{"formula": "Ca2CuTaO6", "sg": "P21/m, No. 11", "xc": "r2SCAN", "colour CIELAB (L*)": 54, "colour CIELAB (a*)": -1, "colour CIELAB (b*)": 18, "colour CIELAB (C*)": 18}
{"formula": "Rh3Ir2Pt", "sg": "P4/mmm", "xc": "r2SCAN", "colour CIELAB (L*)": 91, "colour CIELAB (a*)": -1, "colour CIELAB (b*)": 2, "colour CIELAB (C*)": 3}
{"formula": "ordered Mg0.5Zn0.5Hf2", "sg": "P4/mmm, No. 123", "xc": "r2SCAN", "colour CIELAB (L*)": 79, "colour CIELAB (a*)": 0.00, "colour CIELAB (b*)": 2, "colour CIELAB (C*)": 2}
{"formula": "LaCuAuSn2", "sg": "P4/nmm, No. 129", "xc": "r2SCAN", "colour CIELAB (L*)": 80, "colour CIELAB (a*)": 1, "colour CIELAB (b*)": 1, "colour CIELAB (C*)": 1}
{"formula": "ZrTi5Ru4", "sg": "P4/mmm", "xc": "r2SCAN", "colour CIELAB (L*)": 81, "colour CIELAB (a*)": 1, "colour CIELAB (b*)": -1, "colour CIELAB (C*)": 2}
{"formula": "Sr2ZrIr4Ge3", "sg": "P-4m2", "xc": "r2SCAN", "colour CIELAB (L*)": 70, "colour CIELAB (a*)": 8, "colour CIELAB (b*)": -4, "colour CIELAB (C*)": 9}
{"formula": "Sr2Nb2O5N", "sg": "P4/mmm, No. 123", "xc": "r2SCAN", "colour CIELAB (L*)": 34, "colour CIELAB (a*)": -4, "colour CIELAB (b*)": -13, "colour CIELAB (C*)": 13}
{"formula": "Ca3LaS4", "sg": "Cmmm, No. 65", "xc": "r2SCAN", "colour CIELAB (L*)": 33, "colour CIELAB (a*)": 0.00, "colour CIELAB (b*)": -11, "colour CIELAB (C*)": 11}
{"formula": "AgPdTe", "sg": "P4/nmm, No. 129", "xc": "r2SCAN", "colour CIELAB (L*)": 61, "colour CIELAB (a*)": -5, "colour CIELAB (b*)": -19, "colour CIELAB (C*)": 20}
{"formula": "Hf6CN5", "sg": "C2/m, No. 12", "xc": "r2SCAN", "colour CIELAB (L*)": 96, "colour CIELAB (a*)": -5, "colour CIELAB (b*)": 16, "colour CIELAB (C*)": 16}
{"formula": "La3RuC3", "sg": "Cmcm, No. 63", "xc": "r2SCAN", "colour CIELAB (L*)": 71, "colour CIELAB (a*)": -3, "colour CIELAB (b*)": -5, "colour CIELAB (C*)": 6}
{"formula": "SrPtBi3", "sg": "Pmn21", "xc": "r²SCAN+rVV10", "colour CIELAB (L*)": 76, "colour CIELAB (a*)": 1, "colour CIELAB (b*)": -1, "colour CIELAB (C*)": 2}
{"formula": "VMo2Rh3", "sg": "Cmmm, No. 65", "xc": "r2SCAN", "colour CIELAB (L*)": 85, "colour CIELAB (a*)": 1, "colour CIELAB (b*)": 0.00, "colour CIELAB (C*)": 1}
{"formula": "Ru2HfAl", "sg": "Fm-3m, No. 225", "xc": "r2SCAN", "colour CIELAB (L*)": 75, "colour CIELAB (a*)": -10, "colour CIELAB (b*)": 14, "colour CIELAB (C*)": 17}
{"formula": "ZrPdCuAl", "sg": "P-6m2", "xc": "r2SCAN", "colour CIELAB (L*)": 74, "colour CIELAB (a*)": -1, "colour CIELAB (b*)": 1, "colour CIELAB (C*)": 2}
{"formula": "MgTiIrPt", "sg": "F-43m, No. 216", "xc": "r2SCAN", "colour CIELAB (L*)": 74, "colour CIELAB (a*)": 4, "colour CIELAB (b*)": -1, "colour CIELAB (C*)": 4}
{"formula": "Ag4Au5Sn", "sg": "P4/mmm, No. 123", "xc": "r2SCAN", "colour CIELAB (L*)": 89, "colour CIELAB (a*)": 1, "colour CIELAB (b*)": 8, "colour CIELAB (C*)": 8}
{"formula": "LaAgZn2", "sg": "Cmcm, No. 63", "xc": "r2SCAN", "colour CIELAB (L*)": 83, "colour CIELAB (a*)": -2, "colour CIELAB (b*)": 8, "colour CIELAB (C*)": 8}
{"formula": "BaPdPtZn", "sg": "R3m, No. 160", "xc": "r2SCAN", "colour CIELAB (L*)": 72, "colour CIELAB (a*)": 3, "colour CIELAB (b*)": 0.00, "colour CIELAB (C*)": 3}
{"formula": "ThPd2Si2", "sg": "I4/mmm, No. 139", "xc": "r2SCAN", "colour CIELAB (L*)": 76, "colour CIELAB (a*)": -6, "colour CIELAB (b*)": 6, "colour CIELAB (C*)": 9}
{"formula": "Sr2Ni3PtSb4", "sg": "P-4m2, No. 115", "xc": "r2SCAN", "colour CIELAB (L*)": 70, "colour CIELAB (a*)": 4, "colour CIELAB (b*)": 7, "colour CIELAB (C*)": 8}
{"formula": "LaMg4In2", "sg": "P42/mnm", "xc": "r2SCAN", "colour CIELAB (L*)": 83, "colour CIELAB (a*)": 2, "colour CIELAB (b*)": 2, "colour CIELAB (C*)": 3}
{"formula": "Y2Pt9Zn", "sg": "P4/mmm", "xc": "r2SCAN", "colour CIELAB (L*)": 81, "colour CIELAB (a*)": -3, "colour CIELAB (b*)": -6, "colour CIELAB (C*)": 7}
{"formula": "Zr4IrZn", "sg": "I422", "xc": "r2SCAN", "colour CIELAB (L*)": 80, "colour CIELAB (a*)": 1, "colour CIELAB (b*)": 2, "colour CIELAB (C*)": 2}